According to DD-RSH-CAM, neutral Ga on the Al site (Ga_Al) (site 1 of 2) in tetragonal Al3 Ga2 In1 P6 [#115] (24-atom supercell) has a calculated widest gap near the Fermi level of 2.501 eV and a calculated gap between filled and empty levels of 2.501 eV.